Computed values

OsOF4 (P212121) | r2SCAN+rVV10 shifted to the HSE06 gap | n (E ∥ a, λ = 589 nm): 2.07 | index of refraction for b-polarized light (589 nm): 1.92 | c-axis refractive index at 589 nm: 1.85
monoclinic CeBr₃Cl (C2/m, #12) | r2SCAN+rVV10 shifted to the HSE06 gap | refractive index n for 589 nm light polarised normal to (001): 2.82 | n (E ∥ a, λ = 589 nm): 3.03 | index of refraction for b-polarized light (589 nm): 3.42
tetragonal FrTlTe₂ (I4/mcm, #140) | r2SCAN+rVV10 shifted to the HSE06 gap | refractive index at 589 nm (E ⊥ c): 3.76 | c-axis refractive index at 589 nm: 4.02
IrClF4 (P21) | r2SCAN+rVV10 shifted to the HSE06 gap | real part of the refractive index at 589 nm with the electric field 39° off the a axis: 2.03 | index of refraction for b-polarized light (589 nm): 2.18 | refractive index at 589 nm at 35° to the c axis: 2.28